Computed values

## the sublimation Zn2(C6H12NS2)4(s) → Zn2(C6H12NS2)4(g) (C6H12NS2 has SMILES CCN(C(=S)[S-])C(C)C), molecular crystal, space group P21/c, 2 formula units per primitive cell
rev-vdW-DF2 results
remark: this method missed its lab check on differences between like compounds; probably too high, as the crystal has no thermal expansion or disorder
entropy change on sublimation at 298 K and 1 bar: 316 J/(mol K)

## process 2 CrO$_2$F$_2$(cr) → Cr$_2$F$_4$O$_4$(g), layered structure, space group P21/c, 4 formula units per primitive cell
rev-vdW-DF2 results
remark: this method missed its lab check on differences between like compounds; probably too high, as the crystal has no thermal expansion or disorder; the volume may be wrong, to judge by measurements; the crystal's bond lengths may be wrong, to judge by measurements
entropy change on sublimation at 298 K and 1 bar: 176 J/(mol K)

## sublimation Zn2(C7H16NO)2(Et)2(s) → Zn2(C7H16NO)2(Et)2(g) (C7H16NO has SMILES CN(C)CCC(C)(C)[O-]), molecular crystal, space group P21/c, 2 formula units per primitive cell
rev-vdW-DF2 results
remark: this method missed its lab check on differences between like compounds; probably too high, as the crystal has no thermal expansion or disorder
entropy change on sublimation at 298 K and 1 bar: 252 J/(mol K)

## formation of gas-phase Nb$_2$Br$_{10}$ from crystalline Nb$_2$Br$_{10}$, molecular crystal, space group P-1, 1 formula unit per primitive cell
rev-vdW-DF2 results
remark: this method missed its lab check on differences between like compounds; probably too high, as the crystal has no thermal expansion or disorder
entropy change on sublimation at 298 K and 1 bar: 216 J/(mol K)